DFT results

TiN(100) (bare) versus OH-terminated a-SiO<sub>2</sub> at 4.1 per nm², initial uptake of bis(cyclopentadienyl)dihydridomolybdenum after the inhibitor bis(dimethylamino)dimethylsilane (100 Pa; a full layer wherever it stays), p<sub>precursor</sub> = 10 Pa / transition-state theory on optB88-vdW//r2SCAN+rVV10 (no better than guessing on published processes) (remark: r2SCAN+rVV10 missed its lab check on sticking probabilities; first steps on ideal surfaces, not a film's selectivity; one patch of a glass that a learned potential made; the slab has a lower form; this approach missed its lab check on selectivity; uptake on SiO2 is rough; uptake on TiN(100) may be too low) / log₁₀ of the uptake selectivity ratio, TiN(100) over SiO<sub>2</sub>, at 150 °C: 4.3 / log₁₀ of the uptake selectivity ratio, TiN(100) over SiO<sub>2</sub>, at 250 °C: 3.4 / log₁₀ of the uptake selectivity ratio, TiN(100) over SiO<sub>2</sub>, at 350 °C: 19.8